formula  symmetry  theory  calculated difference between the direct and fundamental G0W0 band gaps without excitonic effects [eV]
ilmenite-type sodium metaniobate  R-3  G₀W₀@r2SCAN  0.00
orthorhombic Rb2S3 (dirubidium trisulfide)  Cmc21  G₀W₀@r2SCAN  0.05
tetragonal Mg2CoH5 (dimagnesium cobalt pentahydride)  P4/nmm  G₀W₀@r2SCAN  1.28
CsAcO2  R-3m  G₀W₀@r2SCAN  0.00
barite-type anhydrous calcium sulfate  -  G₀W₀@r2SCAN  0.03
trigonal KAl(SO4)2 (anhydrous potassium alum)  P-3m1  G₀W₀@r2SCAN  0.02
double perovskite Cs2KScCl6  -  G₀W₀@r2SCAN  0.00
Ca(SeH)Br  P63mc  G₀W₀@r2SCAN  0.00
CdSb2O6  P-31m  G₀W₀@r2SCAN  0.30
monoclinic KHSO4 (monopotassium sulfate)  P21/c  G₀W₀@r2SCAN  0.00
rhombohedral F3 In1 O3 W1  R3  G₀W₀@r2SCAN  0.28
monoclinic Al1 Ba2 H7  C2/c  G₀W₀@r2SCAN  0.14